Calculated properties

r²SCAN+rVV10//rev-vdW-DF2 run on acac dissociation from adsorbed Al(acac)(CH3)2 to Al(CH3)2* + acac* on Ni(111), acac: acetylacetonate (remark: the same calculation in rev-vdW-DF2 missed its lab check; a pose with a barely broken bond is lower; DFT didn't follow the whole path; the top lies below the separated reactants or products) finished: activation energy (Ea) relative to the adsorbed reactant state = 0.77 eV
PBEsol on HSE06 geometries run on monoclinic HfO2 (P21/c), F on O's site next to Si on Hf's site, charge 0, spin 1/2, on the O site with 3 Hf at a mean 2.08 Å, about C1 symmetry finished: N↑ − N↓ summed over all F atoms = 0.05 electrons, N↑ − N↓ summed over all Hf atoms = 0.07 electrons, N↑ − N↓ summed over all O atoms = 0.34 electrons, N↑ − N↓ summed over all Si atoms = 0.55 electrons
PBEsol on rescaled r²SCAN geometries run on Al (Fm-3m), interstitial O paired with Mo substituting for Al, 108-atom host supercell (remark: not checked against measurements; may not be converged with the k-mesh; only an order of magnitude, with no vibrational entropy) finished: equilibrium log₁₀[c_pair/(c1 c2)] in dilute solution at 100 °C (c1 and c2 for unpaired atoms, all concentrations per host atom) = 1.7, equilibrium log₁₀[c_pair/(c1 c2)] in dilute solution at 400 °C (c1 and c2 for unpaired atoms, all concentrations per host atom) = 1.4
rev-vdW-DF2 + harmonic transition-state theory run on inward fluorine diffusion at MoSi2(112) (tetragonal phase, Si-terminated), initial state: most stable surface site, final state: most stable subsurface site down to 2.15 Å, moving atom: the most weakly adsorbed of 8 F per cell (9.7 nm⁻²), others remain adsorbed (remark: not checked against measurements; a whole plane shifted sideways, so it may depend on the slab's size; a lower route may have been missed; rough, as the saddle is mainly a motion of other atoms) finished: common logarithm of the first-order rate constant (s⁻¹) at 200 °C = -48.1, common logarithm of the first-order rate constant (s⁻¹) at 300 °C = -37.5, common logarithm of the first-order rate constant (s⁻¹) at 400 °C = -30.1
ωB97M-V/SMD//B3LYP-D4 run on first intermediate in the aqueous cleavage of the Si-N bond of Si(NHSiH3)(NH2)2-NH2 (a cluster model of silicon nitride) by HO2⁻ (keeping its O-O bond), 3 further explicit waters, etchant at 1 mol/L, associative path; at this point: adduct finished: Wiberg bond index (WBI) for the Si-N bond to the departing group = 0.61, IAO net charge q(Si) of the central atom = 1.69 e, IAO charge on the leaving N = -1.00 e, Si-O Wiberg bond order (new bond) = 0.41
DD-PBE0 on HSE06 geometries run on C-type Y2O3, point defect Fe_Y, charge -2, spin 3/2, on the Y site with 6 O at a mean 2.28 Å, about C1 symmetry, nucleus: O with 1 Fe at 2.14 Å and 3 Y at 2.22 to 2.28 Å, 2.14 Å from the atom with the most spin finished: ¹⁷O isotropic hyperfine coupling constant = -3.46 MHz, anisotropic part b of the ¹⁷O hyperfine interaction (A∥ = a_iso + 2b) = 1.04 MHz, ¹⁷O CQ = -1.64 MHz, spin-up minus spin-down electron count in the atom's Voronoi cell = 0.012 electrons
PBEsol (partly with r²SCAN force constants) + T-matrix and Boltzmann transport run on BN (F-43m), point defect Cl_N, N_defect = 1E+20 cm-3, zero defect charge (remark: the same calculation in r2SCAN missed its lab check; from a small supercell, whose images affect the defect strongly) finished: average mass-only phonon-defect scattering rate at 3 THz = 0.073 ns⁻¹, average mass-only phonon-defect scattering rate at 4 THz = 0.25 ns⁻¹, average mass-only phonon-defect scattering rate at 6 THz = 1.6 ns⁻¹, average mass-only phonon-defect scattering rate at 8 THz = 7.8 ns⁻¹, average mass-only phonon-defect scattering rate at 12 THz = 110 ns⁻¹, average mass-only phonon-defect scattering rate at 16 THz = 77 ns⁻¹
r²SCAN+rVV10 run on OH-terminated amorphous SiO2 (4.1 OH nm⁻²), band of the O-H stretch of weakly hydrogen-bonded OH bonded to Hf and Si (one mode per cell) at the reacting site before the step O-H* + (O)2HfCl2* → (O)3HfCl* + HCl (earlier: HfCl4 binds at O-H and loses Cl as HCl, then the grafted group loses Cl as HCl to another O-H), supercell cross-section 1.5 nm² (remark: such values missed their lab check in r2SCAN+rVV10; one small patch, and a learned potential made the glass) finished: wave number (harmonic) = 3646 cm^-1, ν̃_harm with H replaced by ²H = 2654 cm^-1